compound & system & method & closest bonding distance of adsorbate O to surface Cu [angstrom] & largest adsorption-induced change in Si-O bond length [angstrom] \\
\hline
SiMe3(OH) adsorbed on bare Cu(111) & intact molecule, surface coverage 1.14 nm^-2 & r²SCAN+rVV10 & 2.16 & 0.035 \\